Computed values

At the r2SCAN level, pyroxene-type BiGaO3 (under uniaxial strain of -1.2% in the [001] direction) (remark: without LO-TO splitting) shows a top zone-centre optical mode of 739 cm^-1.
According to MACE-MPA-0 (machine-learned potential), Cr4N [Cmmm] (under 2.5 GPa pressure) has a lowest optical phonon frequency at Γ (imaginary shown as negative) of 79.98 cm^-1.
According to PBEsol, Fr6Se2IBr [P-6m2] (-1% biaxial strain in the (0001) plane) has a calculated Eg of 1.48 eV.
According to BEEF-vdW, LiAlSe2 [R-3m] has an electron effective mass m* of 0.42 m₀.
At the PET-MAD-S 1.6+D3(BJ) (machine-learned potential) level, K2RbSc3S6 [Cm] shows a lowest optical phonon frequency at Γ (imaginary shown as negative) of 94.07 cm^-1.
According to r²SCAN+D3(BJ), Na2TlNbO4 [I-42m] (ε_biax = -1% in the (001) plane) has an average volume per atom of 16.1 Å³/atom.
At the LDA level, HfZrMoRh [P4mm] shows an electronic density of states near the Fermi level (within about 0.2 eV) of 0.830 states/eV per atom and an average vF of 3.296 10⁵ m/s.
At the RPA@r²SCAN level, CsClF6 [R-3m] shows a ΔEf of -1.06 eV per atom.
According to BEEF-vdW, Ba2GaO3Cl [P4/nmm] has an electron effective mass m* of 0.35 m₀.
At the GW (G₀W₀@HSE06) level, InGa3P3As [R3m] (ε_biax = -1% in the (0001) plane) shows a calculated Eg of 1.47 eV.
At the PBEsol level, 2H-ScCuO2 (under 5 GPa pressure) (remark: without LO-TO splitting) shows a top zone-centre optical mode of 769 cm^-1.
According to HISS, Ba2FeTaO6 [Fm-3m] (remark: not the ground state) has a net spin moment of 0.50 μB/atom.